DFT results

rev-vdW-DF2 predicts that the activated complex for hydrogen diffusion into the (110) face of copper (1.8 H atoms/nm², between its most stable site up to 2.15 Å deep and that 2.15 to 4.3 Å deep) has a vibrational frequency of H in the fixed host (lower of two modes across the path) of 1425 cm⁻¹ and a vibrational frequency of H in the fixed host (higher of two modes across the path) of 1475 cm⁻¹.

rev-vdW-DF2 gives the activated complex for hydrogen diffusion into the (110) face of tungsten (1.8 H atoms/nm², between its most stable site up to 2.15 Å deep and that 2.15 to 4.3 Å deep) a vibrational frequency of H in the fixed host (lower of two modes across the path) of 1496 cm⁻¹ and a vibrational frequency of H in the fixed host (higher of two modes across the path) of 2084 cm⁻¹.

rev-vdW-DF2 predicts that atomic hydrogen incorporated interstitially just below the (111)-oriented Ir surface (the most weakly bound atom of an adsorbed layer of 15.5 H atoms/nm² (9 per cell), with the others left on the surface, most stable site 2.15 to 4.3 Å deep) has a vibrational frequency of H in the fixed host (lowest of three modes) of 388 cm⁻¹, a vibrational frequency of H in the fixed host (middle of three modes) of 415 cm⁻¹ and a vibrational frequency of H in the fixed host (highest of three modes) of 542 cm⁻¹.

rev-vdW-DF2 gives subsurface interstitial H under the stepped Mo(321) surface (the most weakly bound atom of an adsorbed layer of 10.8 H atoms/nm² (6 per cell), with the others left on the surface, most stable site 2.15 to 4.3 Å deep) a vibrational frequency of H in the fixed host (lowest of three modes) of 1013 cm⁻¹, a vibrational frequency of H in the fixed host (middle of three modes) of 1437 cm⁻¹ and a vibrational frequency of H in the fixed host (highest of three modes) of 1496 cm⁻¹.

rev-vdW-DF2 gives the activated complex for hydrogen diffusion into the (111) face of aluminum (2.0 H atoms/nm², between its most stable site up to 2.15 Å deep and that 2.15 to 4.3 Å deep) a vibrational frequency of H in the fixed host (lower of two modes across the path) of 1061 cm⁻¹ and a vibrational frequency of H in the fixed host (higher of two modes across the path) of 1073 cm⁻¹.

rev-vdW-DF2 predicts that the transition state for diffusion of H into the ferromagnetic Co(0001) surface (2.1 H atoms/nm², between its most stable site on the surface and that up to 2.15 Å deep) has a vibrational frequency of H in the fixed host (lower of two modes across the path) of 1614 cm⁻¹ and a vibrational frequency of H in the fixed host (higher of two modes across the path) of 1620 cm⁻¹.

rev-vdW-DF2 predicts that the activated complex for hydrogen diffusion into the (0001) face of ruthenium (the most weakly bound atom of an adsorbed layer of 10.5 H atoms/nm² (6 per cell), with the others left on the surface, between its most stable site on the surface and that up to 2.15 Å deep) (remark: rough, as the saddle is mainly a motion of other atoms; the saddle leads to a state with another adatom moved) has a vibrational frequency of H in the fixed host (lower of two modes across the path) of 1047 cm⁻¹ and a vibrational frequency of H in the fixed host (higher of two modes across the path) of 1103 cm⁻¹.

rev-vdW-DF2 gives the transition state for diffusion of H into the Si-terminated tetragonal MoSi2(112) surface (the most weakly bound atom of an adsorbed layer of 9.7 H atoms/nm² (8 per cell), with the others left on the surface, between its most stable site on the surface and that up to 2.15 Å deep) a vibrational frequency of H in the fixed host (lower of two modes across the path) of 486 cm⁻¹ and a vibrational frequency of H in the fixed host (higher of two modes across the path) of 1965 cm⁻¹.

DFT-r2SCAN predicts that an excess hydrogen atom in a-MoN (in one cell, at the most stable site, with nearby atoms N 1.03, Mo 2.48, N 2.61 Å away) (remark: a learned potential made the glass) has a vibrational frequency of H in the fixed host (lowest of three modes) of 752 cm⁻¹, a vibrational frequency of H in the fixed host (middle of three modes) of 857 cm⁻¹ and a vibrational frequency of H in the fixed host (highest of three modes) of 3211 cm⁻¹.

rev-vdW-DF2 predicts that the transition state for diffusion of H into the Al-terminated γ-TiAl(110) surface (indices of the four-atom cell, 1.5 H atoms/nm², between its most stable site up to 2.15 Å deep and that 2.15 to 4.3 Å deep) has a vibrational frequency of H in the fixed host (lower of two modes across the path) of 1477 cm⁻¹ and a vibrational frequency of H in the fixed host (higher of two modes across the path) of 1801 cm⁻¹.